DFT results

With r2SCAN+rVV10, we obtain for (C6H13N2)(H2AsO4)·H2O (P-1) a B_0 of 18 GPa. With r²SCAN, we obtain for Zr₆ON₂ (P3̄1m) a B_0 of 170 GPa.